Computed values

crystal, system, functional, remark, result
CH₃CH₂O on CH₃/Ru(0001) at a precoverage of 5.9 CH₃/nm², simulation cell of 1.02 nm² in the surface plane, optB88-vdW//rev-vdW-DF2, the same calculation in rev-vdW-DF2 missed its lab check on clean surfaces, "formation energy referenced to gas-phase CH₄, H₂O and H₂ 0.76 eV; ΔE_ads relative to the clean surface (positive = weaker adsorption) 0.14 eV"
Al(N(CH3)2)3I adsorbed on Al/Cu-terminated θ-CuAl2(101), -, rev-vdW-DF2, this method missed its lab check, "formation energy (reference states: Al(s), CH₄(g), NH₃(g), HI(g), H₂(g)) 1.22 eV"
CH3CHOH adsorbed on Mo(110) precovered with 1.7 PhEt per nm², "1.75 nm² cell, PhEt: ethylbenzene", rev-vdW-DF2, this method missed its lab check on clean surfaces; the search may have missed a lower arrangement of the layer, "formation energy referenced to gas-phase CH₄, H₂O and H₂ 1.22 eV"
CH₂CH₂OH adsorbed on the Ir(111) surface precovered with 7.8 × 10^14 Cl atoms/cm², simulation cell of 1.03 nm² in the surface plane, optB88-vdW//rev-vdW-DF2, "the same calculation in rev-vdW-DF2 missed its lab check on clean surfaces; the layer rearranges into a higher form than its reference, and a lower one may exist; the search may have missed a lower arrangement of the layer", "formation energy referenced to gas-phase CH₄, H₂O and H₂ 1.97 eV; ΔE_ads relative to the clean surface (positive = weaker adsorption) 0.84 eV"